Formula; Symmetry; Case; Functional; Computed band-gap energy [eV]
La4Pd3Rh; No. 2; -; rMS-RPBEl; 0.0
P3Cl14Br; No. 87; -; DFT-HSE06; 2.8
CaMn2O5; Pmmn; +3% uniaxial strain along [001], other dimensions held; DFT-PBEsol; 0.5
ZnCdSe4; P21/c; -; DFT-HSE06; 1.6